Simulation summary

Calculations on a sheet of Ga2TeSe with r2SCAN yield a calculated lowest direct bandgap of 1.766 eV.